Computed values

compound & symmetry & case & method & remark & result \\
\hline
trigonal Au$_{3}$Ag$_{2}$In$_{4}$ intermetallic & P3m1 & neutral In antisite on the Ag site (10-fold site), supercell of 36 atoms & DFT (PBEsol) & - & density of states N(E) averaged over approximately E$_{F}$ ± 0.4 eV 0.339 states/eV per atom \\
tetragonal Rh$_{6}$CoNiAl$_{8}$ intermetallic & I4/mmm & - & DFT (r2SCAN) & - & calculated E$_{gap}$ 0.00 eV \\
Fe6AlGaSi4 & P6/mmm & - & hybrid DFT (HSE06) & - & density of states N(E) averaged over approximately E$_{F}$ ± 0.4 eV 0.241 states/eV per atom; spin polarization near the Fermi level -24.59 %; highest spin magnetic moment among all atomic sites 2.381 μB \\
hexagonal Mg$_{2}$Cu$_{3}$P (magnesium copper phosphide) & P6$_{3}$/mmc & As dopant on a P site, 1/6 substitution & DFT (PBEsol) & - & density of states N(E) averaged over approximately E$_{F}$ ± 0.4 eV 0.238 states/eV per atom \\
Sr2ZnO3 & Immm & - & DFT (PBEsol) & - & G$_{VRH}$ 51.02 GPa; Young's modulus (Voigt–Reuss–Hill average) 131.1 GPa; ν$_{VRH}$ 0.285; polycrystalline longitudinal sound velocity 5.591 km s⁻¹; isotropic aggregate V$_{S}$ 3.068 km s⁻¹; Debye temperature (elastic) 415.3 K \\
orthorhombic ZrPd$_{2}$Si$_{2}$ (zirconium palladium silicide) & Cmc2$_{1}$ & - & PET-OMAD-S (machine-learned potential) & without LO-TO splitting & maximum zone-center phonon frequency (no LO-TO splitting) 473 cm^-1 \\
Nb4Au & C2/m & - & r²SCAN+rVV10 & - & density of states N(E) averaged over approximately E$_{F}$ ± 0.2 eV 0.864 states/eV per atom \\
tetragonal Ti$_{2}$NbCo intermetallic & P4/mmm & - & PET-OMat-S (machine-learned potential) & - & G$_{VRH}$ 39.94 GPa; Young's modulus (Voigt–Reuss–Hill average) 109.9 GPa; elastic stiffness coefficient c$_{11}$ 200.2 GPa; elastic stiffness coefficient c$_{12}$ 154.5 GPa; elastic stiffness coefficient c$_{13}$ 110.8 GPa; elastic stiffness coefficient c$_{33}$ 185.6 GPa \\
tetragonal Zr$_{2}$Ta$_{2}$Rh intermetallic & I4/mmm & (101) face, 13.0 Å thick & DFT (PBEsol) & - & vacuum work function 3.21 eV \\
monoclinic Nb$_{2}$Ti$_{3}$C$_{5}$ (niobium titanium carbide) & C2/m & - & DFT (PBEsol) & - & average volume per atom 10.4 A^3/atom \\
cubic AuSnBi intermetallic & F$\bar{4}$3m & (110) face, 7.2 Å thick & DFT (r2SCAN) & - & density of states N(E) averaged over approximately E$_{F}$ ± 0.2 eV 0.280 states/eV per atom \\
hexagonal TiPtAl intermetallic & P6$_{3}$/mmc & neutral vacant Ti site, pure-element reservoirs, 36-atom supercell & hybrid DFT (HSE06) & doubtful: it includes the strain energy of another functional's geometry & formation energy 2.05 eV \\
Sn2PtSe6 & R-3 & sheet, 1 layer & HSEsol & - & conduction band minimum below the vacuum level 4.55 eV \\
Ru4Ir4Ni & I4/mmm & - & DFT (LDA) & doubtful: it includes the strain energy of another functional's geometry & E$_{f}$ 0.01 eV/atom \\
Sc3BiTe2 & Immm & (001) surface, 18.6 Å film & DFT (PBEsol) & - & vacuum work function 3.27 eV \\
orthorhombic SrO$_{4}$Cl$_{2}$ & Ccce & freestanding sheet, 2-layer-thick film & vdW-DF3-opt2 & - & harmonic mean of the directional hole effective masses 3.032 m₀ \\
tetragonal Zr$_{2}$Ti$_{2}$CrN$_{5}$ (zirconium titanium chromium nitride) & I4/mmm & neutral vacant Cr site, supercell of 50 atoms & DFT (r2SCAN) & - & mean outward relaxation of the nearest neighbours around the defect 0.176 Å; largest displacement of a host atom 0.193 Å \\
tetragonal Zr$_{2}$InGa$_{2}$ intermetallic & P4/mbm & Si dopant on a Ga site, x_Si = 25% & SOGGA11 & - & density of states N(E) averaged over approximately E$_{F}$ ± 0.4 eV 0.629 states/eV per atom \\
Ba2FeNbO6 & Fm-3m & - & DFT (PBEsol) & not the ground state & E$_{f}$ -2.58 eV/atom \\
Hf2NiAsP & P63/mmc & - & MACE-MPA-0 (machine-learned potential) & - & bulk elastic modulus 156 GPa \\
hexagonal ScAuGa intermetallic & P6$_{3}$/mmc & (11$\bar{2}$0) face, 8.8 Å thick & DFT (LDA) & - & density of states N(E) averaged over approximately E$_{F}$ ± 0.2 eV 0.703 states/eV per atom \\
tetragonal CaMg$_{2}$CdTe$_{4}$ (calcium magnesium cadmium telluride) & I4/mmm & - & hybrid DFT (HSE06) & - & average volume per atom 28.4 A^3/atom \\
monoclinic Ca$_{2}$CrNbO$_{6}$ (calcium chromium niobium oxide) & P2$_{1}$/c & - & DFT (r2SCAN) & not the ground state & magnetization M 0.30 μB per atom \\
Sr2CaAg3 & P-3m1 & (10-10) surface, 4.6 Å film & DFT (PBEsol) & - & density of states N(E) averaged over approximately E$_{F}$ ± 0.2 eV 0.626 states/eV per atom \\
tetragonal Ti$_{4}$MoC$_{4}$ (titanium molybdenum carbide) & I4/m & (001) face, 8.6 Å thick & r²SCAN+SOC & - & density of states N(E) averaged over approximately E$_{F}$ ± 0.2 eV 0.272 states/eV per atom \\
orthorhombic GaB$_{4}$As$_{5}$ & Imm2 & (100) face, 5.2 Å thick & HISS & - & calculated min. direct gap 0.857 eV \\
orthorhombic Si$_{5}$GeSn$_{4}$ & Imm2 & neutral vacant Sn site (site 3 of 4), supercell of 30 atoms & DFT (r2SCAN) & - & mean outward relaxation of the nearest neighbours around the defect -0.209 Å; largest displacement of a host atom 0.322 Å \\
hexagonal Mn$_{2}$IrN (manganese iridium nitride) & P$\bar{6}$m2 & - & PBEsol+DMFT & - & largest long-lived d-shell local moment in the paramagnetic state 0.665 μB; maximum short-time (τ = 0) d-shell moment 2.141 μB; QP mass enhancement 1.659 \\
tetragonal Ni$_{2}$AuCu intermetallic & P4mm & (110) face, 3.8 Å thick & BEEF-vdW & - & density of states N(E) averaged over approximately E$_{F}$ ± 0.2 eV 1.090 states/eV per atom; spin polarization near the Fermi level -60.24 %; highest spin magnetic moment among all atomic sites 0.548 μB \\
orthorhombic LaPSe & Pnma & (110) face, 10.3 Å thick & DFT (PBEsol) & - & conduction band minimum below the vacuum level 3.36 eV \\
tetragonal cesium uranate (Cs$_{2}$UO$_{4}$) & I4/mmm & (100) face, 4.4 Å thick & DFT (PBEsol) & - & surface energy σ 0.46 J/m^2 \\
PbSe2 & Pa-3 & Te substituting for Se, 1 in 16 & PET-MAD-S 1.6 (machine-learned potential) & - & substitution energy 0.17 eV \\